Simulation summary

formula	case	method	remark	result
reaction of SiBr3OCH3 with CH3OH to form SiBr2(OCH3)2 and HBr in the gas phase	-	ωB97M-V//ωB97X-D3(BJ)	-	Eckart tunneling factor at the highest transition state (100 °C) 1; Eckart tunneling factor at the highest transition state (200 °C) 1; Eckart tunneling factor at the highest transition state (300 °C) 1; Eckart tunneling factor at the highest transition state (400 °C) 1
protolysis of Al(CH3CH(CH3)O)(CH3)2 by CH3SH in the gas phase, giving Al(CH3CH(CH3)O)(CH3S)(CH3) and CH4	-	ωB97M-V//ωB97X-D3(BJ)	-	Eckart tunneling factor at the highest transition state (100 °C) 2.7; Eckart tunneling factor at the highest transition state (200 °C) 1.8; Eckart tunneling factor at the highest transition state (300 °C) 1.5; Eckart tunneling factor at the highest transition state (400 °C) 1.3
gas-phase protolysis NbH3Cp2 + CH3OH → NbH3(CH3O)Cp + CpH	-	ωB97M-V//ωB97X-D3(BJ)	-	Eckart tunneling factor at the highest transition state (100 °C) 2.2; Eckart tunneling factor at the highest transition state (200 °C) 1.6; Eckart tunneling factor at the highest transition state (300 °C) 1.4; Eckart tunneling factor at the highest transition state (400 °C) 1.3
vapor-phase SiF2 insertion into a bond of BBr3 producing BBr2SiBrF2	-	ωB97M-V//ωB97X-D3(BJ)	-	Eckart tunneling factor at the highest transition state (100 °C) 1; Eckart tunneling factor at the highest transition state (200 °C) 1; Eckart tunneling factor at the highest transition state (300 °C) 1; Eckart tunneling factor at the highest transition state (400 °C) 1
gas-phase protolysis Ir(EtCp)(CO)2 + N2H4 → Ir(NH2NH)(CO)2 + EtCpH	EtCpH: 1-ethylcyclopentadiene	ωB97M-V//ωB97X-D3(BJ)	-	Eckart tunneling factor at the highest transition state (100 °C) 1.1; Eckart tunneling factor at the highest transition state (200 °C) 1; Eckart tunneling factor at the highest transition state (300 °C) 1; Eckart tunneling factor at the highest transition state (400 °C) 1
gas-phase reaction Ru(cymene) + C6H5OH → RuH(OC6H5)(cymene)	second reactant: a molecular model of a phenolic hydroxyl; surface modeled: an oxidised carbon mask, or a resist; cymene: p-cymene	ωB97M-V//ωB97X-D3(BJ) (ωB97X-V for some structures)	another of the model's groups binds in the highest saddle, which may lie too low	Eckart tunneling factor at the highest transition state (100 °C, singlet path) 1; Eckart tunneling factor at the highest transition state (200 °C, singlet path) 1; Eckart tunneling factor at the highest transition state (300 °C, singlet path) 1; Eckart tunneling factor at the highest transition state (400 °C, singlet path) 1
the gas-phase insertion VCl4 + SiF2 → V(SiClF2)Cl3	-	ωB97M-V//ωB97X-D3(BJ)	-	Eckart tunneling factor at the highest transition state (100 °C) 1; Eckart tunneling factor at the highest transition state (200 °C) 1; Eckart tunneling factor at the highest transition state (300 °C) 1; Eckart tunneling factor at the highest transition state (400 °C) 1
bimolecular gas-phase exchange MoCl4 + GeH4 → MoHCl3 + GeH3Cl	-	ωB97M-V//ωB97X-D3(BJ)	-	Eckart tunneling factor at the highest transition state (100 °C) 1; Eckart tunneling factor at the highest transition state (200 °C) 1; Eckart tunneling factor at the highest transition state (300 °C) 1; Eckart tunneling factor at the highest transition state (400 °C) 1
reaction of Ga(CH3)2F with HF to form Ga(CH3)F2 and CH4 in the gas phase	-	ωB97M-V//ωB97X-D3(BJ)	-	Eckart tunneling factor at the highest transition state (100 °C) 2.1; Eckart tunneling factor at the highest transition state (200 °C) 1.6; Eckart tunneling factor at the highest transition state (300 °C) 1.3; Eckart tunneling factor at the highest transition state (400 °C) 1.2
reaction of TiCl4 with CH3SH to form Ti(CH3S)Cl3 and HCl in the gas phase	-	ωB97M-V//ωB97X-D3(BJ)	-	Eckart tunneling factor at the highest transition state (100 °C) 1.1; Eckart tunneling factor at the highest transition state (200 °C) 1.1; Eckart tunneling factor at the highest transition state (300 °C) 1.1; Eckart tunneling factor at the highest transition state (400 °C) 1
bimolecular gas-phase exchange SiHCl3 + SiF4 → SiCl3F + SiHF3	-	ωB97M-V//ωB97X-D3(BJ)	-	Eckart tunneling factor at the highest transition state (100 °C) 1; Eckart tunneling factor at the highest transition state (200 °C) 1; Eckart tunneling factor at the highest transition state (300 °C) 1; Eckart tunneling factor at the highest transition state (400 °C) 1
gas-phase protolysis Ta(N(CH3)2)5 + H2O2 → Ta(N(CH3)2)4(OOH) + HN(CH3)2	-	ωB97M-V//ωB97X-D3(BJ)	-	Eckart tunneling factor at the highest transition state (100 °C) 1; Eckart tunneling factor at the highest transition state (200 °C) 1; Eckart tunneling factor at the highest transition state (300 °C) 1; Eckart tunneling factor at the highest transition state (400 °C) 1
reaction of MoCl3I with HI to form MoCl2I2 and HCl in the gas phase	-	ωB97M-V//ωB97X-D3(BJ)	-	Eckart tunneling factor at the highest transition state (100 °C) 1; Eckart tunneling factor at the highest transition state (200 °C) 1; Eckart tunneling factor at the highest transition state (300 °C) 1; Eckart tunneling factor at the highest transition state (400 °C) 1
gas-phase abstraction Si(CH3)3(N(CH3)2) + CF3 → Si(CH3)3(N(CH2)(CH3)) + CHF3	-	ωB97M-V//ωB97X-D3(BJ)	-	Eckart tunneling factor at the highest transition state (100 °C) 1.5; Eckart tunneling factor at the highest transition state (200 °C) 1.3; Eckart tunneling factor at the highest transition state (300 °C) 1.2; Eckart tunneling factor at the highest transition state (400 °C) 1.2
gas-phase oxidative addition Rh(C2H4)2(acac) + H2S → RhH(C2H4)2(acac)(SH)	acac: acetylacetonate	ωB97M-V//ωB97X-D3(BJ)	-	Eckart tunneling factor at the highest transition state (100 °C) 1.4; Eckart tunneling factor at the highest transition state (200 °C) 1.3; Eckart tunneling factor at the highest transition state (300 °C) 1.2; Eckart tunneling factor at the highest transition state (400 °C) 1.1
bimolecular gas-phase exchange MoI4 + SiH(CH3)3 → MoHI3 + SiI(CH3)3	-	ωB97M-V//ωB97X-D3(BJ)	-	Eckart tunneling factor at the highest transition state (100 °C) 1; Eckart tunneling factor at the highest transition state (200 °C) 1; Eckart tunneling factor at the highest transition state (300 °C) 1; Eckart tunneling factor at the highest transition state (400 °C) 1